MgHg2Zn3O6 (space group C2) was studied in DFT-PBEsol, where its shortest interatomic distance d_min equals 1.975 angstrom.

the (110) Sc3Ga2N5 surface (space group I4/mmm) (4.4 Å slab) was studied in DFT-PBEsol, where its specific surface energy equals 1.10 J/m².

The (010) surface of Sc2AlInN4 (space group Cm) (4.7 Å film) was studied in DFT-PBEsol, where its ionisation energy equals 4.19 eV.

Within SevenNet-0 (machine-learned potential), CrFeN2 (space group P3m1) (remark: doubtful: it relaxed to a cell whose proportions differ from the given one's by over 8%) is found to have an incompressibility of 132 GPa.

In4PN3 (space group P-43m) was studied in PBE+D3, where its theoretical highest occupied to lowest unoccupied eigenvalue gap equals 0.000 eV.

Within DFT-PBE, the (10-10) wurtzite zinc sulphide surface (space group P6_3mc) (9.8 Å slab) (remark: doubtful: it includes the strain energy of another functional's geometry) is found to have a specific surface energy of 0.38 J/m².

Measurements on AlN (P63mc) find an electron affinity of 1.9 eV. the (110) zinc-blende aluminum nitride surface (6.2 Å slab) was studied in DFT-HSE06, where its electron affinity equals 2.90 eV.

Within DFT-PBE, neutral Si on the Ni site in CaF2-type nickel disilicide (24-site supercell) is found to have a density of states N(E) averaged over approximately E_F ± 0.4 eV of 0.293 states/eV per atom.